compound & method & remark & standard-state reduction potential referenced to SHE [V] \\
\hline
aqueous half-reaction [Ir(NH3)4(H2O)2]⁴⁺ + e⁻ ⇌ [Ir(NH3)4(H2O)2]³⁺ & r2SCAN-D4/SMD//B3LYP-D4 with 12 explicit outer waters & the method's mean absolute error on like measurements is 0.30 V; a structure keeps a stray imaginary mode; a species often fell apart among outer waters & 1.68 \\